Simulation summary

| Compound | Space group | System | Functional | Remark | Surface energy [J/m^2] |
|---|---|---|---|---|---|
| orthorhombic Sc5HfZn6(010) surface | Cmmm | 20.9 Å thick film | r2SCAN | - | 1.49 |
| monoclinic Hf2Ta2C3(001) surface | C2/m | 10.6 Å thick film | PBEsol | - | 2.68 |
| trigonal MoCoNi(11-20) surface | P3m1 | 6.5 Å thick film | PBEsol | - | 2.53 |
| orthorhombic MoIr2(100) surface | Pnma | 9.5 Å thick film | r2SCAN+SOC | doubtful: it includes the strain energy of another functional's geometry | 3.11 |
| rhombohedral Ti3Nb2Al2(0001) surface | R-3m | 13.3 Å thick film | HSE06 | doubtful: it includes the strain energy of another functional's geometry | 2.53 |
| tetragonal MoNi4(101) surface | I4/m | 6.0 Å thick film | AM05 | doubtful: it includes the strain energy of another functional's geometry | 3.47 |
| trigonal CsNaPH(11-20) surface | P3m1 | 5.1 Å thick film | r2SCAN | - | 0.29 |
| trigonal LaVN2(10-10) surface | P3121 | 16.0 Å thick film | r2SCAN | doubtful: it includes the strain energy of another functional's geometry | 1.37 |
| tetragonal Nb3Cu2(110) surface | I4/mmm | 6.9 Å thick film | PBEsol | - | 2.17 |
| Y5InAl4 | P4/mmm | (110) surface, 10.1 Å film | PBEsol | - | 1.17 |
| rhombohedral NaHS(11-20) surface | R3m | 19.9 Å thick film | PBEsol | - | 0.27 |
| monoclinic V5Pd(100) surface | C2/m | 8.9 Å thick film | MEAM (force field) | - | 2.71 |
| Ca8Mg2Rh | C2/m | (001) surface, 20.1 Å film | HSE06 | doubtful: it includes the strain energy of another functional's geometry | 0.50 |
| orthorhombic Pd2Al(001) surface | Pnma | 7.8 Å thick film | PBEsol | - | 1.90 |
| ScBiO3 | Pnma | (100) surface, 11.7 Å film | PBEsol | - | 0.91 |
| tetragonal YScPd2(110) surface | P4/mmm | 7.1 Å thick film | r2SCAN | - | 1.13 |
| orthorhombic In2PSb(110) surface | Amm2 | 3.6 Å thick film | MACE-MPA-0 (machine-learned potential) | doubtful | 0.24 |
| tetragonal FePt2Zn(110) surface | P4/mmm | 9.8 Å thick film | mBEEF | doubtful: it includes the strain energy of another functional's geometry | 1.97 |
| monoclinic Ba2Si3O8(001) surface | P21/c | 13.9 Å thick film | PBEsol+D3(BJ) | doubtful: it includes the strain energy of another functional's geometry | 1.28 |
| tetragonal Zr4PtGa(100) surface | I422 | 6.7 Å thick film | rev-vdW-DF2 | doubtful: it includes the strain energy of another functional's geometry | 2.01 |
| orthorhombic Ti5Nb(010) surface | Amm2 | 4.9 Å thick film | PBEsol | - | 1.93 |
| Cs2BiF6 | Fm-3m | (111) surface, 5.4 Å film | r2SCAN | - | 0.08 |
| NbMo | Pm-3m | (110) surface, 9.0 Å film | PBEsol | - | 2.84 |
| tetragonal Cs2RhF4Cl2(100) surface | I4/mmm | 10.4 Å thick film | PBEsol | - | 0.13 |
| rhombohedral Cs2K2HgSb2(11-20) surface | R-3m | 12.2 Å thick film | r2SCAN+SOC | doubtful: it includes the strain energy of another functional's geometry | 0.21 |
| trigonal Mo3MnGa2C2(11-20) surface | P3m1 | 7.5 Å thick film | PBEsol | - | 2.53 |
| monoclinic TaNbN(010) surface | P21/m | 9.3 Å thick film | HSE06 | doubtful: it includes the strain energy of another functional's geometry | 2.88 |
| orthorhombic YBO2Se(100) surface | Cmc21 | 8.4 Å thick film | vdW-DF | doubtful: it includes the strain energy of another functional's geometry | 0.49 |
| rhombohedral Cd4Se3Te(11-20) surface | R3m | 10.9 Å thick film | PBEsol | - | 0.30 |
| monoclinic CsZnAs(010) surface | C2/m | 10.4 Å thick film | r2SCAN | - | 0.48 |
| orthorhombic Co2Ni2GeSi3(110) surface | Fmm2 | 11.0 Å thick film | BEEF-vdW | doubtful: it includes the strain energy of another functional's geometry | 1.24 |
| tetragonal MnNi2(001) surface | I41/amd | 10.8 Å thick film | PBEsol | - | 2.43 |